Computed values

Calculations on gaseous BMeI2 (name: diiodo(methyl)borane) with binary-encounter-Bethe (BEB) theory on Hartree-Fock orbitals with an ωB97M-V threshold (remark: not checked against measurements) yield a total electron impact ionisation cross-section at 70 eV of 14.7 Å², a total electron impact ionisation cross-section at 100 eV of 13.6 Å², a total electron impact ionisation cross-section at 200 eV of 10.1 Å², a total electron impact ionisation cross-section at 500 eV of 5.58 Å² and a total electron impact ionisation cross-section at 1000 eV of 3.31 Å².
With binary-encounter-Bethe (BEB) theory on Hartree-Fock orbitals with an ωB97M-V threshold, we obtain for gaseous Te(CF3)2 (name: bis(trifluoromethyl)tellurium) (remark: not checked against measurements) a total electron impact ionisation cross-section at 70 eV of 11.4 Å², a total electron impact ionisation cross-section at 100 eV of 12.0 Å², a total electron impact ionisation cross-section at 200 eV of 10.7 Å², a total electron impact ionisation cross-section at 500 eV of 6.96 Å² and a total electron impact ionisation cross-section at 1000 eV of 4.42 Å².
With binary-encounter-Bethe (BEB) theory on Hartree-Fock orbitals with an ωB97M-V threshold, we obtain for gaseous Rh(C2H4)(CO) (name: carbonyl(ethylene)rhodium) (remark: not checked against measurements; Hartree-Fock's electronic state may differ from DFT's) a total electron impact ionisation cross-section at 70 eV of 13.5 Å², a total electron impact ionisation cross-section at 100 eV of 13.3 Å², a total electron impact ionisation cross-section at 200 eV of 11.0 Å², a total electron impact ionisation cross-section at 500 eV of 6.67 Å² and a total electron impact ionisation cross-section at 1000 eV of 4.10 Å².
With binary-encounter-Bethe (BEB) theory on Hartree-Fock orbitals with an ωB97M-V threshold, we obtain for gaseous RhCl(CO)2 (name: dicarbonylchlororhodium) (remark: not checked against measurements; Hartree-Fock's electronic state may differ from DFT's) a total electron impact ionisation cross-section at 70 eV of 12.7 Å², a total electron impact ionisation cross-section at 100 eV of 12.8 Å², a total electron impact ionisation cross-section at 200 eV of 10.7 Å², a total electron impact ionisation cross-section at 500 eV of 6.61 Å² and a total electron impact ionisation cross-section at 1000 eV of 4.09 Å².
Calculations on gaseous CoF(CO) (name: carbonylfluorocobalt) with binary-encounter-Bethe (BEB) theory on Hartree-Fock orbitals with an ωB97M-V threshold (remark: not checked against measurements; Hartree-Fock's electronic state may differ from DFT's) yield a total electron impact ionisation cross-section at 70 eV of 5.82 Å², a total electron impact ionisation cross-section at 100 eV of 6.20 Å², a total electron impact ionisation cross-section at 200 eV of 5.74 Å², a total electron impact ionisation cross-section at 500 eV of 3.89 Å² and a total electron impact ionisation cross-section at 1000 eV of 2.52 Å².
Calculations on gaseous CdCl (name: cadmium monochloride) with binary-encounter-Bethe (BEB) theory on Hartree-Fock orbitals with an ωB97M-V threshold (remark: not checked against measurements) yield a total electron impact ionisation cross-section at 70 eV of 7.74 Å², a total electron impact ionisation cross-section at 100 eV of 7.46 Å², a total electron impact ionisation cross-section at 200 eV of 5.99 Å², a total electron impact ionisation cross-section at 500 eV of 3.62 Å² and a total electron impact ionisation cross-section at 1000 eV of 2.24 Å².
With binary-encounter-Bethe (BEB) theory on Hartree-Fock orbitals with an ωB97M-V threshold, we obtain for gaseous Se(NH2)2 (name: diamidoselenium) (remark: not checked against measurements) a total electron impact ionisation cross-section at 70 eV of 9.12 Å², a total electron impact ionisation cross-section at 100 eV of 8.78 Å², a total electron impact ionisation cross-section at 200 eV of 6.87 Å², a total electron impact ionisation cross-section at 500 eV of 3.99 Å² and a total electron impact ionisation cross-section at 1000 eV of 2.41 Å².
With binary-encounter-Bethe (BEB) theory on Hartree-Fock orbitals with an ωB97M-V threshold, we obtain for gaseous SiH3I (name: iodosilane) (remark: not checked against measurements) a total electron impact ionisation cross-section at 70 eV of 9.70 Å², a total electron impact ionisation cross-section at 100 eV of 8.86 Å², a total electron impact ionisation cross-section at 200 eV of 6.41 Å², a total electron impact ionisation cross-section at 500 eV of 3.50 Å² and a total electron impact ionisation cross-section at 1000 eV of 2.06 Å².
Calculations on gaseous TaF2 (name: tantalum difluoride) with binary-encounter-Bethe (BEB) theory on Hartree-Fock orbitals with an ωB97M-V threshold (remark: not checked against measurements; Hartree-Fock's electronic state may differ from DFT's; a ground state's spin is unsure) yield a total electron impact ionisation cross-section at 70 eV of 6.44 Å², a total electron impact ionisation cross-section at 100 eV of 6.52 Å², a total electron impact ionisation cross-section at 200 eV of 5.59 Å², a total electron impact ionisation cross-section at 500 eV of 3.53 Å² and a total electron impact ionisation cross-section at 1000 eV of 2.21 Å².
With binary-encounter-Bethe (BEB) theory on Hartree-Fock orbitals with an ωB97M-V threshold, we obtain for gaseous SiH2I2 (name: diiodosilane) (remark: not checked against measurements) a total electron impact ionisation cross-section at 70 eV of 13.8 Å², a total electron impact ionisation cross-section at 100 eV of 12.6 Å², a total electron impact ionisation cross-section at 200 eV of 9.14 Å², a total electron impact ionisation cross-section at 500 eV of 4.99 Å² and a total electron impact ionisation cross-section at 1000 eV of 2.93 Å².
Calculations on gaseous RhMeCl2 (name: dichloro(methyl)rhodium) with binary-encounter-Bethe (BEB) theory on Hartree-Fock orbitals with an ωB97M-V threshold (remark: not checked against measurements; Hartree-Fock's electronic state may differ from DFT's; a ground state's spin is unsure) yield a total electron impact ionisation cross-section at 70 eV of 13.3 Å², a total electron impact ionisation cross-section at 100 eV of 13.0 Å², a total electron impact ionisation cross-section at 200 eV of 10.4 Å², a total electron impact ionisation cross-section at 500 eV of 6.20 Å² and a total electron impact ionisation cross-section at 1000 eV of 3.78 Å².
Calculations on gaseous RuF(CO) (name: carbonylfluororuthenium) with binary-encounter-Bethe (BEB) theory on Hartree-Fock orbitals with an ωB97M-V threshold (remark: not checked against measurements; its ionization threshold is unsure; Hartree-Fock's electronic state may differ from DFT's) yield a total electron impact ionisation cross-section at 70 eV of 8.29 Å², a total electron impact ionisation cross-section at 100 eV of 8.53 Å², a total electron impact ionisation cross-section at 200 eV of 7.43 Å², a total electron impact ionisation cross-section at 500 eV of 4.72 Å² and a total electron impact ionisation cross-section at 1000 eV of 2.96 Å².
With binary-encounter-Bethe (BEB) theory on Hartree-Fock orbitals with an ωB97M-V threshold, we obtain for gaseous WH5 (name: tungsten pentahydride) (remark: not checked against measurements; Hartree-Fock's electronic state may differ from DFT's) a total electron impact ionisation cross-section at 70 eV of 7.59 Å², a total electron impact ionisation cross-section at 100 eV of 7.19 Å², a total electron impact ionisation cross-section at 200 eV of 5.53 Å², a total electron impact ionisation cross-section at 500 eV of 3.18 Å² and a total electron impact ionisation cross-section at 1000 eV of 1.92 Å².
Calculations on gaseous GeMe3(SiCl3) (name: trimethyl(trichlorosilyl)germane) with binary-encounter-Bethe (BEB) theory on Hartree-Fock orbitals with an ωB97M-V threshold (remark: not checked against measurements) yield a total electron impact ionisation cross-section at 70 eV of 23.4 Å², a total electron impact ionisation cross-section at 100 eV of 22.5 Å², a total electron impact ionisation cross-section at 200 eV of 17.4 Å², a total electron impact ionisation cross-section at 500 eV of 9.94 Å² and a total electron impact ionisation cross-section at 1000 eV of 5.96 Å².
Calculations on gaseous AlCl2(NEtMe) (name: dichloro(ethylmethylamido)aluminium) with binary-encounter-Bethe (BEB) theory on Hartree-Fock orbitals with an ωB97M-V threshold (remark: not checked against measurements) yield a total electron impact ionisation cross-section at 70 eV of 18.5 Å², a total electron impact ionisation cross-section at 100 eV of 18.0 Å², a total electron impact ionisation cross-section at 200 eV of 14.1 Å², a total electron impact ionisation cross-section at 500 eV of 8.18 Å² and a total electron impact ionisation cross-section at 1000 eV of 4.93 Å².
Calculations on gaseous ZnMe(SMe) (name: (methanethiolato)(methyl)zinc) with binary-encounter-Bethe (BEB) theory on Hartree-Fock orbitals with an ωB97M-V threshold (remark: not checked against measurements) yield a total electron impact ionisation cross-section at 70 eV of 12.6 Å², a total electron impact ionisation cross-section at 100 eV of 12.1 Å², a total electron impact ionisation cross-section at 200 eV of 9.67 Å², a total electron impact ionisation cross-section at 500 eV of 5.85 Å² and a total electron impact ionisation cross-section at 1000 eV of 3.64 Å².
With binary-encounter-Bethe (BEB) theory on Hartree-Fock orbitals with an ωB97M-V threshold, we obtain for gaseous GaH3(SMe2) (name: (dimethyl sulfide)trihydridogallium) (remark: not checked against measurements) a total electron impact ionisation cross-section at 70 eV of 13.3 Å², a total electron impact ionisation cross-section at 100 eV of 12.8 Å², a total electron impact ionisation cross-section at 200 eV of 10.1 Å², a total electron impact ionisation cross-section at 500 eV of 5.98 Å² and a total electron impact ionisation cross-section at 1000 eV of 3.69 Å².
Calculations on gaseous MoCl3Br (name: bromotrichloromolybdenum) with binary-encounter-Bethe (BEB) theory on Hartree-Fock orbitals with an ωB97M-V threshold (remark: not checked against measurements; Hartree-Fock's electronic state may differ from DFT's) yield a total electron impact ionisation cross-section at 70 eV of 16.5 Å², a total electron impact ionisation cross-section at 100 eV of 15.9 Å², a total electron impact ionisation cross-section at 200 eV of 12.5 Å², a total electron impact ionisation cross-section at 500 eV of 7.22 Å² and a total electron impact ionisation cross-section at 1000 eV of 4.35 Å².
Calculations on gaseous Hdmae (name: 2-dimethylaminoethanol) with binary-encounter-Bethe (BEB) theory on Hartree-Fock orbitals with an ωB97M-V threshold (remark: not checked against measurements) yield a total electron impact ionisation cross-section at 70 eV of 14.1 Å², a total electron impact ionisation cross-section at 100 eV of 14.0 Å², a total electron impact ionisation cross-section at 200 eV of 11.4 Å², a total electron impact ionisation cross-section at 500 eV of 6.83 Å² and a total electron impact ionisation cross-section at 1000 eV of 4.17 Å².
With binary-encounter-Bethe (BEB) theory on Hartree-Fock orbitals with an ωB97M-V threshold, we obtain for gaseous AlH2(tBu) (name: (tert-butyl)dihydridoaluminium) (remark: not checked against measurements) a total electron impact ionisation cross-section at 70 eV of 14.7 Å², a total electron impact ionisation cross-section at 100 eV of 14.1 Å², a total electron impact ionisation cross-section at 200 eV of 10.9 Å², a total electron impact ionisation cross-section at 500 eV of 6.23 Å² and a total electron impact ionisation cross-section at 1000 eV of 3.74 Å².
Calculations on gaseous MoHF2 (name: difluorohydridomolybdenum) with binary-encounter-Bethe (BEB) theory on Hartree-Fock orbitals with an ωB97M-V threshold (remark: not checked against measurements; Hartree-Fock's electronic state may differ from DFT's) yield a total electron impact ionisation cross-section at 70 eV of 6.30 Å², a total electron impact ionisation cross-section at 100 eV of 6.52 Å², a total electron impact ionisation cross-section at 200 eV of 5.73 Å², a total electron impact ionisation cross-section at 500 eV of 3.68 Å² and a total electron impact ionisation cross-section at 1000 eV of 2.31 Å².
With binary-encounter-Bethe (BEB) theory on Hartree-Fock orbitals with an ωB97M-V threshold, we obtain for gaseous RhH(PF3)4 (name: hydridotetrakis(trifluorophosphine)rhodium) (remark: not checked against measurements; Hartree-Fock's electronic state may differ from DFT's) a total electron impact ionisation cross-section at 70 eV of 22.3 Å², a total electron impact ionisation cross-section at 100 eV of 23.9 Å², a total electron impact ionisation cross-section at 200 eV of 21.9 Å², a total electron impact ionisation cross-section at 500 eV of 14.5 Å² and a total electron impact ionisation cross-section at 1000 eV of 9.21 Å².
With binary-encounter-Bethe (BEB) theory on Hartree-Fock orbitals with an ωB97M-V threshold, we obtain for gaseous MoHF (name: fluorohydridomolybdenum) (remark: not checked against measurements; Hartree-Fock's electronic state may differ from DFT's) a total electron impact ionisation cross-section at 70 eV of 6.35 Å², a total electron impact ionisation cross-section at 100 eV of 6.31 Å², a total electron impact ionisation cross-section at 200 eV of 5.26 Å², a total electron impact ionisation cross-section at 500 eV of 3.24 Å² and a total electron impact ionisation cross-section at 1000 eV of 2.00 Å².
Calculations on gaseous PH(iPr) (name: hydrido(isopropyl)phosphorus) with binary-encounter-Bethe (BEB) theory on Hartree-Fock orbitals with an ωB97M-V threshold (remark: not checked against measurements) yield a total electron impact ionisation cross-section at 70 eV of 12.1 Å², a total electron impact ionisation cross-section at 100 eV of 11.5 Å², a total electron impact ionisation cross-section at 200 eV of 8.90 Å², a total electron impact ionisation cross-section at 500 eV of 5.10 Å² and a total electron impact ionisation cross-section at 1000 eV of 3.06 Å².
Calculations on gaseous IrH2Cl (name: chlorodihydridoiridium) with binary-encounter-Bethe (BEB) theory on Hartree-Fock orbitals with an ωB97M-V threshold (remark: not checked against measurements; Hartree-Fock's electronic state may differ from DFT's) yield a total electron impact ionisation cross-section at 70 eV of 10.4 Å², a total electron impact ionisation cross-section at 100 eV of 10.1 Å², a total electron impact ionisation cross-section at 200 eV of 7.94 Å², a total electron impact ionisation cross-section at 500 eV of 4.65 Å² and a total electron impact ionisation cross-section at 1000 eV of 2.82 Å².
With binary-encounter-Bethe (BEB) theory on Hartree-Fock orbitals with an ωB97M-V threshold, we obtain for gaseous SiMe2F(NHSiMe3) (name: fluorodimethyl(trimethylsilylamino)silane) (remark: not checked against measurements) a total electron impact ionisation cross-section at 70 eV of 22.7 Å², a total electron impact ionisation cross-section at 100 eV of 22.2 Å², a total electron impact ionisation cross-section at 200 eV of 17.8 Å², a total electron impact ionisation cross-section at 500 eV of 10.4 Å² and a total electron impact ionisation cross-section at 1000 eV of 6.34 Å².
Calculations on gaseous Hf(CH2Ph)Cl3 (name: (benzyl)trichlorohafnium) with binary-encounter-Bethe (BEB) theory on Hartree-Fock orbitals with an ωB97M-V threshold (remark: not checked against measurements; Hartree-Fock's electronic state may differ from DFT's) yield a total electron impact ionisation cross-section at 70 eV of 26.9 Å², a total electron impact ionisation cross-section at 100 eV of 26.2 Å², a total electron impact ionisation cross-section at 200 eV of 20.6 Å², a total electron impact ionisation cross-section at 500 eV of 12.0 Å² and a total electron impact ionisation cross-section at 1000 eV of 7.27 Å².
With binary-encounter-Bethe (BEB) theory on Hartree-Fock orbitals with an ωB97M-V threshold, we obtain for gaseous nHexNH2 (name: hexylamine) (remark: not checked against measurements) a total electron impact ionisation cross-section at 70 eV of 18.3 Å², a total electron impact ionisation cross-section at 100 eV of 17.9 Å², a total electron impact ionisation cross-section at 200 eV of 14.3 Å², a total electron impact ionisation cross-section at 500 eV of 8.38 Å² and a total electron impact ionisation cross-section at 1000 eV of 5.08 Å².
With binary-encounter-Bethe (BEB) theory on Hartree-Fock orbitals with an ωB97M-V threshold, we obtain for gaseous GeH3(NH2) (name: aminogermane) (remark: not checked against measurements) a total electron impact ionisation cross-section at 70 eV of 7.13 Å², a total electron impact ionisation cross-section at 100 eV of 6.79 Å², a total electron impact ionisation cross-section at 200 eV of 5.21 Å², a total electron impact ionisation cross-section at 500 eV of 2.98 Å² and a total electron impact ionisation cross-section at 1000 eV of 1.78 Å².
With binary-encounter-Bethe (BEB) theory on Hartree-Fock orbitals with an ωB97M-V threshold, we obtain for gaseous RhOI (name: iodooxorhodium) (remark: not checked against measurements; its ionization threshold is unsure; Hartree-Fock's electronic state may differ from DFT's) a total electron impact ionisation cross-section at 70 eV of 11.1 Å², a total electron impact ionisation cross-section at 100 eV of 10.6 Å², a total electron impact ionisation cross-section at 200 eV of 8.45 Å², a total electron impact ionisation cross-section at 500 eV of 5.02 Å² and a total electron impact ionisation cross-section at 1000 eV of 3.06 Å².
Calculations on gaseous SBr (name: sulfur monobromide) with binary-encounter-Bethe (BEB) theory on Hartree-Fock orbitals with an ωB97M-V threshold (remark: not checked against measurements) yield a total electron impact ionisation cross-section at 70 eV of 7.38 Å², a total electron impact ionisation cross-section at 100 eV of 6.90 Å², a total electron impact ionisation cross-section at 200 eV of 5.16 Å², a total electron impact ionisation cross-section at 500 eV of 2.88 Å² and a total electron impact ionisation cross-section at 1000 eV of 1.71 Å².
Calculations on gaseous GeOI (name: iodooxogermanium) with binary-encounter-Bethe (BEB) theory on Hartree-Fock orbitals with an ωB97M-V threshold (remark: not checked against measurements; its ionization threshold is unsure) yield a total electron impact ionisation cross-section at 70 eV of 9.25 Å², a total electron impact ionisation cross-section at 100 eV of 8.65 Å², a total electron impact ionisation cross-section at 200 eV of 6.53 Å², a total electron impact ionisation cross-section at 500 eV of 3.70 Å² and a total electron impact ionisation cross-section at 1000 eV of 2.21 Å².